First-principles data

DFT-r2SCAN run on tetragonal WMoO₆ (P4cc, No. 103), N_O (next to 1 W), substituted fraction x = 1/24 finished: substitution energy = 4.97 eV
PBE+D3(BJ) run on TaMoSe4 (P-6m2), Te substituting for Se (next to 3 Ta), 1 in 16 finished: substitution energy = 0.89 eV